## K2MnCl4Br2 [I4/mmm]
r²SCAN results
cell volume per atom: 27.1 Å³ per atom